{"formula": "Sr3Fe2O7", "sg": "I4/mmm", "xc": "DFT (PBEsol)", "resistivity at 300 K (a) [μΩ cm]": 30, "resistivity at 300 K (c) [μΩ cm]": 5300}
{"formula": "plutonium ditelluride (PuTe2)", "sg": "P4/nmm", "xc": "DFT (PBEsol)", "resistivity at 300 K (a) [μΩ cm]": 29, "resistivity at 300 K (c) [μΩ cm]": 370}